{"formula": "cubic scandium sesquioxide", "case": "(F_O + F_O) complex, most favourable atomic arrangement for each defect charge", "xc": "HSE", "remark": "the pair may not be bound; not checked against measurements", "relaxation volume (charge +2, Fermi level at the valence band top) [Å³]": 3.3, "relaxation volume (charge +2, Fermi level at the conduction band bottom) [Å³]": 5.9, "slope of the formation energy with tensile biaxial strain in the (001) plane (charge +2, Fermi level at the valence band top, minimum over orientations) [meV/%]": -51, "slope of the formation energy with tensile biaxial strain in the (001) plane (charge +2, Fermi level at the valence band top, maximum over orientations) [meV/%]": -34, "slope of the formation energy with tensile strain under uniaxial stress along [110] (charge +2, Fermi level at the valence band top, minimum over orientations) [meV/%]": -28, "slope of the formation energy with tensile strain under uniaxial stress along [110] (charge +2, Fermi level at the valence band top, maximum over orientations) [meV/%]": -4}
{"formula": "AuAl2", "sg": "Fm-3m", "case": "interstitial B, another low site, B next to 1 Au and 4 Al, 1.40 Å from the nearest ideal Au site", "xc": "r²SCAN", "remark": "rough, from a coarse k-mesh", "relaxation volume [Å³]": 11.0}